DFT results

With harmonic transition-state theory on RPBE//rev-vdW-DF2, we obtain for the reaction Mo((CH3)3CN)2(N(CH3)2)2* → Mo((CH3)3CN)2(N(CH3)2)* + N(CH3)2* on Mo(110) precovered with 2.3 (CH3)3CN per nm² (1.75 nm² cell) (remark: may be too fast, as any rise to the separated fragments isn't counted; the reactant is unbound in this method, so this means little) a log10 of the rate constant of the forward reaction in s⁻¹ at 200 °C of 6.3, a log10 of the rate constant of the forward reaction in s⁻¹ at 300 °C of 7.5 and a log10 of the rate constant of the forward reaction in s⁻¹ at 400 °C of 8.3.
Calculations on the loss of H⁺ from [Cr(C2HO4)(H2O)4]²⁺ to form [Cr(C2O4)(H2O)4]⁺ in aqueous solution (ligand, in any protonation state: oxalate) with r²SCAN-D4/SMD//B3LYP-D4 with 12 explicit outer waters (remark: the same calculation in ωB97M-V/SMD missed its lab check; the method's mean absolute error on like measurements is 2.6 log units) yield an acid dissociation constant (pKa) at 25 °C of -6.7.